compound; space group; case; functional; remark; surface energy per unit area [J/m2]; expt.
Mg4GaBi; No. 166; (11-20) surface plane, 9.3 Å thick film; PET-MAD-S 1.6 (machine-learned potential); -; 0.7; -
ordered Cd0.5Zn0.5S; No. 160; (11-20) surface plane, 3.9 Å thick film; PET-OMat-S (machine-learned potential); -; 0.3; -
orthorhombic tridymite (SiO2); No. 20; (110) surface plane, 4.4 Å thick film; DFT-PBEsol; doubtful: it includes the strain energy of another functional's geometry; 0.6; SiO2 (phase not stated): mean surface energy 0.287 J/m² (surface free energy in vacuo)
trigonal BaSi2; -; (11-20) surface plane, 6.1 Å thick film; DFT (LDA); doubtful: it includes the strain energy of another functional's geometry; 0.8; -
In; Im-3m; (111) surface, 18.7 Å film; r2SCAN+rVV10; doubtful: it includes the strain energy of another functional's geometry; 0.4; In (I4/mmm): mean surface energy 0.674 J/m² (high temperature, near melting point)
SnSi4C3Ge2; R3m; (11-20) surface, 5.3 Å film; SevenNet-l3i5 (machine-learned potential); -; 0.7; -
Mo3TlSe3; P63/m; (0001) surface, 8.9 Å film; MACE-MPA-0 (machine-learned potential); -; 0.7; -
Ca2NBr; No. 166; (11-20) surface plane, 3.7 Å thick film; SevenNet-l3i5 (machine-learned potential); -; 0.5; -
Na; No. 194; (0001) surface plane, 15.5 Å thick film; EAM (force field); -; 0.1; Na (bcc, Im-3m): mean surface energy 0.273 J/m² (polycrystal, ultrasonic measurement)
Mg2LaNi; Cmcm; (001) surface, 16.5 Å film; DFT (LDA); doubtful: it includes the strain energy of another functional's geometry; 1.1; -
Rh3Te2; No. 63; (100) surface plane, 3.7 Å thick film; PET-OMat-S (machine-learned potential); -; 0.6; -
ilmenite KSbO3; -; (11-20) surface plane, 11.0 Å thick film; PBE+D3(BJ); doubtful: it includes the strain energy of another functional's geometry; 0.8; -
rutile TiO2; P42/mnm; (100) surface, 4.6 Å film; PET-OMat-S (machine-learned potential); -; 0.6; TiO2 (rutile, P42/mnm): mean surface energy 2.2 J/m² (calorimetry)
LiH; Fm-3m; (001) surface, 4.0 Å film; rSCAN; -; 0.4; -
δ-AuSn; -; (11-20) surface plane, 8.6 Å thick film; PET-OMAD-S (machine-learned potential); -; 0.8; -
TiP-type ZrAs; No. 194; (11-20) surface plane, 7.6 Å thick film; DFT (LDA); doubtful: it includes the strain energy of another functional's geometry; 1.7; -